Simulation summary

When Fe<sub>5</sub>CoPt<sub>4</sub> (Cmmm) is calculated with SevenNet-l3i5 (machine-learned potential), the volume per atom is 13 Å^3/atom.

When Fe<sub>2</sub>PdNi<sub>6</sub> (C2/m) is calculated with PBEsol, the volume per atom is 11 Å^3/atom.

When SmS<sub>2</sub> (P2<sub>1</sub>/c) is calculated with PBEsol, the volume per atom is 20 Å^3/atom.

We ran HSE06 on La<sub>6</sub>AgAuO<sub>12</sub> (C2/m) (ε<sub>biax</sub> = -3% in the (001) plane) and found that its volume per atom is 15 Å^3/atom.